Calculated properties

Compound & Symmetry & Functional & Remark & Result \\
\hline
hexagonal Au$_2$Mg$_3$Sr & P6/mmm & r2SCAN meta-GGA & metallic, and in good metals electrons carry most of the heat & B/G ratio 2.37; longitudinal sound velocity v$_L$ 3.62 km/s; S-wave velocity V$_S$ 1.88 km/s; average elastic wave velocity v$_m$ 2.11 km/s; θ$_D$ 220 K; κ$_{min}$ 0.51 W/(m·K) \\
tetragonal CdCl$_6$PbSr & P4$_2$nm & r2SCAN+rVV10 & - & first-neighbor distance r(Cd–Cl) 2.63 Å; first-neighbor distance r(Pb–Cl) 2.86 Å; first-neighbor distance r(Sr–Cl) 2.86 Å \\
tetragonal CrGaRh$_2$ & I4/mmm & r2SCAN + SOC & - & anisotropy constant K 0.90 MJ/m³; MAE 0.30 meV per magnetic atom \\
rhombohedral Mg$_3$Rh$_4$Sb & R$\bar{3}$m & r2SCAN meta-GGA & - & imaginary part of the dielectric constant due to interband transitions at 3 eV 10; imaginary part of the dielectric constant due to interband transitions at 5 eV 7.6 \\
tetragonal CuGaLaRhSn & P4/nmm & r2SCAN meta-GGA & - & optical dielectric constant (real part, 633 nm) -6.2; Im(ε) at 633 nm 14 \\
trigonal CaNaNi & P$\bar{3}$m1 & r2SCAN meta-GGA & - & imaginary part of the dielectric constant due to interband transitions at 0.5 eV 34; imaginary part of the dielectric constant due to interband transitions at 0.75 eV 21; imaginary part of the dielectric constant due to interband transitions at 1 eV 13; imaginary part of the dielectric constant due to interband transitions at 1.25 eV 8.8; imaginary part of the dielectric constant due to interband transitions at 1.5 eV 7.8; imaginary part of the dielectric constant due to interband transitions at 2 eV 5.9 \\
orthorhombic LaNiSi$_2$ & Cmcm & r2SCAN meta-GGA & - & plasma energy 4.23 eV; v$_F$,rms 5.35 ×10⁵ m/s; figure of merit ρ$_{0λ}$ 15.8 ×10⁻¹⁶ Ω m²; min. plasma freq. 3.19 eV; plasma frequency along the direction where it is highest 4.85 eV; ρλ product along the best axis 12.1 ×10⁻¹⁶ Ω m² \\
monoclinic F$_6$Fr$_5$Tl & C2/m & r2SCAN shifted to the HSE06 gap & - & static refractive index n(0) 1.65; high-frequency dielectric constant 2.73; n(589 nm) 1.67; zero-frequency electronic birefringence Δn(0) 0.001; optical birefringence at 589 nm 0.001; Abbe no. 47 \\
LuNiGa & Pnma & r2SCAN meta-GGA & - & Bader partial charge averaged over Lu sites 1.57 e; Bader partial charge averaged over Ni sites -1.03 e; Bader partial charge averaged over Ga sites -0.54 e \\
orthorhombic CsCuNd$_2$Se$_4$ & Cmcm & r2SCAN+rVV10 shifted to the HSE06 gap & - & static refractive index n(0) 2.53; high-frequency dielectric constant 6.41; n(589 nm) 2.75; zero-frequency electronic birefringence Δn(0) 0.134; optical birefringence at 589 nm 0.243; energy at which direct absorption first reaches 1 per micrometre 2.79 eV \\
hexagonal Hf$_2$YZn$_6$ & P6/mmm & r2SCAN meta-GGA & - & unscreened Drude ħω_p 4.34 eV; minimum unscreened ħω_p over polarizations 3.83 eV; first (lowest) plasmon energy 14.54 eV; plasmonic figure of merit −ε′/ε″ at 633 nm 0.31; solar absorptance of an opaque sample 44 %; daylight transmission at 10 nm thickness 36 % \\
triclinic AsNbO$_4$ & P$\bar{1}$ & r2SCAN meta-GGA & - & single-crystal elastic constant C11 115 GPa; single-crystal elastic constant C12 25.7 GPa; single-crystal elastic constant C13 29.7 GPa; single-crystal elastic constant C22 129 GPa; single-crystal elastic constant C23 2.0 GPa; single-crystal elastic constant C33 68.2 GPa \\
tetragonal Al$_4$Sc$_5$Zn & P4/mmm & r2SCAN meta-GGA & metallic, and in good metals electrons carry most of the heat & B/G ratio 1.69; longitudinal sound velocity v$_L$ 6.51 km/s; S-wave velocity V$_S$ 3.74 km/s; average elastic wave velocity v$_m$ 4.15 km/s; θ$_D$ 463 K; κ$_{min}$ 1.1 W/(m·K) \\
tetragonal AlLa$_2$MnO$_6$ & P4/mmm & HSE06 hybrid DFT & - & maximum absolute local magnetic moment on Mn (atomic-sphere integration) 3.38 μ_B \\
CsNa3Pa4O12 & Im-3 & r2SCAN meta-GGA & - & electron occupation of the 2p subshell per oxygen atom 4.7; DOS-weighted average of E − E$_{VBM}$ over occupied O 2p states -1.72 eV \\
orthorhombic Ga$_2$Ni$_5$Zn & Cmmm & r2SCAN meta-GGA & - & reflectance at 450 nm 49 %; reflectance at 550 nm 61 %; reflectance at 633 nm 66 %; reflectance at 650 nm 67 % \\
tetragonal MnRu$_2$Ta & P4/mmm & r2SCAN meta-GGA & - & imaginary part of the dielectric constant due to interband transitions at 3 eV 31; imaginary part of the dielectric constant due to interband transitions at 5 eV 15 \\
hexagonal Ag$_4$Al$_6$Ba & P$\bar{6}$m2 & r2SCAN meta-GGA & - & optical absorption per unit volume of a small spherical particle in water between 400 and 700 nm 13 μm²/μm³; optical absorption per unit volume of a small spherical particle in water between 700 and 1350 nm 3.6 μm²/μm³ \\
triclinic Fe$_3$Mn$_2$NiO$_{24}$P$_6$ & P1 & r2SCAN+U & - & average electron effective mass 2.70 m0 \\
Ni3Ge & I4/mmm & r2SCAN meta-GGA & - & optical dielectric constant (real part, 633 nm) -9.1; Im(ε) at 633 nm 17 \\
Ge(SO4)2 & R3 & r2SCAN meta-GGA & - & bulk modulus K 66 GPa \\
monoclinic AgGa$_{12}$Zn$_3$ & C2/m & r2SCAN meta-GGA & - & unscreened Drude ħω_p 8.28 eV; minimum unscreened ħω_p over polarizations 7.85 eV; first (lowest) plasmon energy 13.48 eV; plasmonic figure of merit −ε′/ε″ at 633 nm 1.8; solar absorptance of an opaque sample 11 %; daylight transmission at 10 nm thickness 11 % \\
orthorhombic In$_2$Si$_2$Zr$_5$ & Cmce & r2SCAN meta-GGA & - & electron occupation of the 3p subshell per silicon atom 2.9; band center ε_3p − E$_F$ of occupied Si states -3.11 eV \\
tetragonal ytterbium nickel borocarbide & I4/mmm & r2SCAN meta-GGA & - & imaginary part of the dielectric constant due to interband transitions at 3 eV 12; imaginary part of the dielectric constant due to interband transitions at 5 eV 4.9 \\
Fr3AuCl2 & Immm & r2SCAN + SOC & - & r2SCAN gap with SOC 3.12 eV \\
tetragonal AlGePt$_5$ & P4/mmm & r2SCAN meta-GGA & - & single-crystal elastic constant C11 309 GPa; single-crystal elastic constant C12 200 GPa; single-crystal elastic constant C13 170 GPa; single-crystal elastic constant C33 305 GPa; single-crystal elastic constant C44 97.8 GPa; single-crystal elastic constant C66 118 GPa \\
Sr2ZnGa3Al4 & P-4m2 & r2SCAN meta-GGA & metallic, and in good metals electrons carry most of the heat & electron thermal conductivity k$_e$ at 300 K (WF law) 33 W/(m·K); B/G ratio 1.72; longitudinal sound velocity v$_L$ 4.92 km/s; S-wave velocity V$_S$ 2.81 km/s; average elastic wave velocity v$_m$ 3.13 km/s; θ$_D$ 338 K; κ$_{min}$ 0.77 W/(m·K) \\
rhombohedral CeCs$_2$Np$_3$O$_{12}$ & R$\bar{3}$m & r2SCAN+U & - & E_above_hull 10 meV per atom; crystallographic density D$_x$ 6.29 g/cm3 \\
Y4MgS7 & Cm & r2SCAN meta-GGA & - & hydrostatic pressure coefficient of the energy gap -34.0 meV/GPa; calculated dE_g/d ln V 2.61 eV; calculated hydrostatic deformation potential of the lowest direct gap (dE/d ln V) 2.10 eV; K 76.8 GPa \\
defect pyrochlore lead metastannate & - & r2SCAN meta-GGA & - & CIE 1976 lightness 47; color coordinate a* -2; color parameter b* -2; C* (CIELAB color) 2 \\
triclinic C$_{22}$H$_{34}$Co$_2$N$_2$O$_{20}$ & P$\bar{1}$ & r2SCAN+rVV10 shifted to the HSE06 gap & - & static refractive index n(0) 1.65; high-frequency dielectric constant 2.71; n(589 nm) 1.67; zero-frequency electronic birefringence Δn(0) 0.241; optical birefringence at 589 nm 0.262; Abbe no. 37 \\
RbBaSiO3(OH) & P21 & HSE06 hybrid DFT & - & calculated E$_g$ 5.56 eV \\